DFT results

## V8Co (C2/m)
r²SCAN results
remark: the magnetic order is undecided
largest atomic magnetic moment: 0.61 μB
μ_0M_s: 0.11 T
magnitude of the spin polarisation P at the Fermi energy: 25 %

## NaLiCO3 (P-62m)
r²SCAN results
magnetization M: 0.00 μB per atom

## ilmenite-type ZnGeO3(0001) slab
r²SCAN+rVV10 results
electron affinity Eea calculated with a semilocal XC functional: 3.51 eV
semi-local DFT ionization potential (IP): 6.73 eV

## La2NHCl2 (Ibam), selenium-for-chlorine substitution
the study of a defect (r²SCAN, against HSE06's band edges) results
defect formation energy E_f (EF at midgap, most favorable chemical potentials): 1.04 eV

## Nb3Cr3C (Fd-3m)
r²SCAN results
E_f: -0.11 eV per atom

## ZrO2 (Pbcn)
HSE06 results
computed electronic band gap: 5.96 eV
expt.: ZrO2 (phase not stated): band gap = 5.8 eV

## 6H-perovskite NaBa3Ir2O9
r²SCAN results
ρ: 7.38 g/cc
formation energy ΔEcp relative to the most competing phases: -36 meV per atom
E_coh per atom: 5.10 eV per atom

## MgIrIn4 (I4/mcm)
r²SCAN results
E_f: -0.25 eV per atom

## CsSmCdSe3 (Cmcm), (010) surface
HSE06, as a correction to r²SCAN+rVV10 results
remark: 4f levels left out
ionization potential from the HSE06 hybrid functional: 3.72 eV
HSE06 electron affinity: 0.68 eV

## ErCuW2O8 (P-1)
r²SCAN results
remark: 4f moments left out
magnetization M: 0.00 μB per atom

## Ta4C3 (R3m)
r²SCAN results
ρ: 14.67 g/cc
formation energy ΔEcp relative to the most competing phases: 59 meV per atom
E_coh per atom: 8.42 eV per atom
density of states at the Fermi level: 0.19 per eV per atom

## PrScS3 (Pnma)
r²SCAN results
remark: 4f moments left out
magnetization M: 0.00 μB per atom

## Hf2Ti3Ge4 (Pnma)
r²SCAN results
mean energy for a set of vacant lattice sites: 2.17 eV

## RbAg3Cd2 (P6/mmm)
r²SCAN results
magnetization M: 0.00 μB per atom

## Li2Pb2S3 (R-3m)
r²SCAN+rVV10 results
E_f: -1.01 eV per atom

## Sc6Rh5 (I4/mmm)
r²SCAN results
bulk modulus B0: 129 GPa